Calculated properties

Calculations on K2Na2CuPdS4 in Cm with HSE06 (remark: doubtful: it includes the strain energy of another functional's geometry) yield a KNaPdS₂–KNaCuS₂ mixing energy (Cmc21 endmembers as reference) of 1.314 meV per atom.